Σ39 (752)[-111] symmetric tilt grain boundary in bcc Mo / PBEsol (remark: the same calculation in r2SCAN missed its lab check) / specific grain boundary energy 2.062 J/m2
Σ51 (117)[1-10] symmetric tilt grain boundary in CsCl-type RuAl / PBEsol (remark: not checked against measurements) / specific grain boundary energy 1.567 J/m2